Simulation summary

tetragonal Al3 Cr1 N32 Zr24 in I4/mmm by r2SCAN, from the optical spectrum → plasma energy of the free electrons 4.94 eV
orthorhombic F1 N2 Nb2 O1 in Cmmm, wavelength: 633, thickness: 10 by PBEsol, from the optical spectrum → plasma energy of the free electrons 4.64 eV
cubic Mo1 W1 in Fd-3m by r2SCAN, from the optical spectrum → plasma energy of the free electrons 7.49 eV
triclinic F24 Ge4 Hg9 Y2 in P-1 by r2SCAN+D4, from the optical spectrum → plasma energy of the free electrons 4.30 eV
tetragonal Bi2 Nb2 O12 Sr1 Ti2 in P-4m2 by r2SCAN, from the optical spectrum → plasma energy of the free electrons 3.63 eV
orthorhombic Ga2 In1 O6 Sn1 in Pnnm by r2SCAN, from the optical spectrum → plasma energy of the free electrons 1.99 eV
tetragonal Hf3 Mg1 S6 in I41/amd by r2SCAN+rVV10, from the optical spectrum → plasma energy of the free electrons 2.39 eV
orthorhombic Ge4 Pr2 Zn1 in Pnma by r2SCAN, from the optical spectrum → plasma energy of the free electrons 2.79 eV